gas-phase dissociation AlPhCl2⁻ → AlCl2 + Ph⁻ by ωB97M-V//ωB97X-D3(BJ) (remark: not checked against measurements) -> energy of dissociation at 0 K 3.84 eV
amorphous In-Ga-O with In:Ga = 1:2, Ga atom (with a share of the trapped electrons; neighbours O at 1.90, 1.92 and 1.94 Å; nearest metal Ga at 2.42 Å; 1.83 Å from the defect) at an O vacancy (charge 0; the missing O was bonded to 4 Ga; nearest metals Ga at 1.8 Å, Ga at 2.1 Å, Ga at 2.3 Å, Ga at 2.3 Å and Ga at 3.2 Å) by HSE06 ΔSCF on r2SCAN geometries (remark: not checked against measurements; a learned potential made the glass) -> gallium 2p core-level binding energy minus its mean value in the film without defects -0.11 eV
reaction AlH(dmap)* → Al(dmap)* + H* on Al-terminated θ-CuAl2(001), dmap: 1-dimethylamino-2-propoxide by harmonic transition-state theory on RPBE//rev-vdW-DF2 (remark: the saddle has no imaginary mode on a rigid slab; the surface itself rearranges) -> log10 of the forward rate constant in s⁻¹ at 200 °C 6.3, log10 of the forward rate constant in s⁻¹ at 300 °C 7.4, log10 of the forward rate constant in s⁻¹ at 400 °C 8.2, log10(k_rev/s⁻¹) at 300 °C, per site at unit coverages 9.3
GaN, rhodium-for-gallium substitution (Rh_Ga), defect charge +2, conc. 1E20 cm-3, w/o free-carrier scattering, directional avg. by r2SCAN + T-matrix and Boltzmann transport (remark: this method missed its lab check on dopants that give free carriers; the defect's scattering is probably a little low) -> reduction in lattice thermal conductivity at 300 K 46 %, Δ(1/κ) at 300 K 3.6 m K/kW
CuCl2(001) slab, reaction Cu* + 2 Cl* + C2H6(g) → Cu vacancy + CuCl(C2H5)(g) + HCl(g) at a top Cu atom (originally bonded to 4 Cl), cell area 1.67 nm² by r2SCAN+rVV10 (remark: this method missed its lab check on which materials etch; a lower magnetic state may exist) -> overall reaction energy per atom removed 4.94 eV
Bi on Te's site in free-standing monolayer 2H-MoTe2 by dielectric-dependent range-separated hybrid r2SCAN -> q at EF = E_VBM + Eg/2 -1 e, most positive thermodynamically stable charge 1 e, q_min (stable charge states) -1 e
amorphous InGaZnO4 of low density (5.53 g/cm³), Ga atom (bonded to 5 O at 1.83 to 2.19 Å), defect-free, quenched sample 2 by LAK on r2SCAN geometries (remark: such values missed their lab check; a learned potential made the glass) -> gallium-71 quadrupolar coupling C_Q 25.8 MHz
the gas-phase dissociative ionization e⁻ + BHI → BI⁺ + H + 2 e⁻ by r2SCAN-D4//ωB97X-D3(BJ) (remark: not checked against measurements) -> thermodynamic threshold energy at 0 K 12.09 eV
an O vacancy near the interface of amorphous Al2O3 on amorphous InGaZnO4, 0.2 Å into the amorphous InGaZnO4 from interface 1 by DFT (r2SCAN) (remark: one site in one model; a metastable level in HSE06; the glass itself may hold the carrier; the same calculation in HSE06 missed its lab check) -> defect level (+1/0) above EV of a-InGaZnO4 1.24 eV
amorphous In-Ga-Zn-O (In:Ga:Zn = 5:1:6), Zn atom (bonded to 4 O; 3.75 Å from the defect) at an O vacancy holding one H (charge +1; as H on metal; the missing O was bonded to 1 In, 1 Ga and 2 Zn; nearest metals Zn at 1.9 Å, In at 2.0 Å, Ga at 2.9 Å, Zn at 3.5 Å and Zn at 3.6 Å) by DFT (r2SCAN) (remark: not checked against measurements; a learned potential made the glass; includes a lasting rearrangement of the glass; without the cell's charged background, about 0.2 eV higher per unit of positive charge; with the core hole its sign may differ) -> initial-state Zn 1s binding energy relative to the average for zinc in the defect-free film -0.02 eV, initial-state zinc 1s core-electron binding energy minus that of the same atom without the defect 0.22 eV
amorphous In-Ga-Zn-O (In:Ga:Zn = 3:1:2), O atom (of a hydroxyl; neighbours In at 2.21 Å (which has 5 O), In at 2.26 Å (6 O), In at 2.37 Å (6 O); H at 0.966 Å; 0.97 Å from the defect) at interstitial H (charge +1; as a hydroxyl; nearest metals Ga at 2.7 Å, In at 2.8 Å, In at 2.8 Å, In at 2.8 Å and Zn at 2.9 Å) by HSE06 ΔSCF on r2SCAN geometries (remark: a learned potential made the glass; includes a lasting rearrangement of the glass; without the cell's charged background, about 0.2 eV higher per unit of positive charge) -> oxygen 1s core-level binding energy minus its mean value in the film without defects 2.05 eV
CH3NH2(ads) on the mixed Ni–Si termination of NiSi(010) (unit cell edges b < a < c) by optB88-vdW//rev-vdW-DF2 (remark: the same calculation in rev-vdW-DF2 missed its lab check) -> E_ads (negative if bound) -1.41 eV, E_form (ref. CH4(g), NH3(g), H2(g)) -0.38 eV
surface-bound PF3 on the (111) facet of platinum, A = 1.29 nm² by RPBE//rev-vdW-DF2 -> integral adsorption energy per adsorbate at 0.8 nm⁻² (negative if bound) -1.07 eV, integral adsorption energy per adsorbate at 1.6 nm⁻² (negative if bound) -1.06 eV, integral adsorption energy per adsorbate at 2.3 nm⁻² (negative if bound) -1.04 eV, integral adsorption energy per adsorbate at 3.1 nm⁻² (negative if bound) -1.02 eV, integral adsorption energy per adsorbate at 3.9 nm⁻² (negative if bound) -0.93 eV, integral adsorption energy per adsorbate at 4.7 nm⁻² (negative if bound) -0.81 eV
gaseous SiH2(nPr), name: dihydrido(propyl)silicon by ωB97M-V without VV10//ωB97X-D3(BJ) (remark: not checked against measurements) -> electronic contribution to the mean static polarizability 10.8 Å^3
third transition state in the aqueous cleavage of the Si-Si bond of Si(AsH2)(SiH3)(OH)-SiH3 (a cluster model of silicon with arsenic) by HF2⁻, 3 further explicit waters, etchant at 1 mol/L, associative path; at this point: 3 H transfers by B3LYP-D4/C-PCM -> Si–Si(leaving group) distance 4.052 Å, imaginary frequency magnitude 366 cm-1
gaseous Ta(NH2)3, name: triamidotantalum by ωB97X-D3(BJ) -> central atom–ligand distance d(Ta–N) 1.967 Å, N–Ta–N angle 120 degrees